Calculated properties

KMnVO4 (P-3) by r2SCAN+U -> max. atomic moment 3.97 Bohr magnetons, Js 0.00 T, energy of the lowest non-ferromagnetic order relative to the ferromagnetic state -7.7 meV per magnetic atom
K2LiFeCl6 (P21/c) by r2SCAN+U+rVV10 -> max. atomic moment 4.08 Bohr magnetons, Js 0.00 T, energy of the lowest non-ferromagnetic order relative to the ferromagnetic state -7.1 meV per magnetic atom
Ru2FeSi (Fm-3m) by r2SCAN+rVV10 -> max. atomic moment 3.21 Bohr magnetons, Js 0.95 T, absolute value of the spin polarization at EF 81 %, energy of the lowest non-ferromagnetic order relative to the ferromagnetic state 106 meV per magnetic atom [lab value: ordered moment 3.7 μB (Heusler, L21/B2, for Fe, 4.2 K)]
NaNiF3 (Pm-3m) by r2SCAN+U -> max. atomic moment 1.72 Bohr magnetons, Js 0.00 T, energy of the lowest non-ferromagnetic order relative to the ferromagnetic state -84.3 meV per magnetic atom [lab value: NaNiF3 (perovskite, Pnma): ordered moment 2.2 μB (for Ni, neutron diffraction); NaNiF3 (phase not stated): saturation moment per atom 0.0118 μB (in a saturating field, 77 K, weak ferromagnetic moment of canted antiferromagnet)]